DFT results

| crystal | space group | functional | result |
|---|---|---|---|
| CuGa3As2Te2 | P-4m2 | HISS | calculated smallest direct gap 1.314 eV; directional harmonic mean hole mass ⟨1/mh*⟩⁻¹ 0.201 m_e |
| Cd6Te5Se | Cm | TPSSh | calculated smallest direct gap 1.260 eV |